Within HSEsol, an isolated sheet of Zr4Se4TeS3 (remark: doubtful: it includes the strain energy of another functional's geometry) is found to have an energy of mixing from ZrSeTe and ZrSeS as such sheets of -1.739 meV/atom.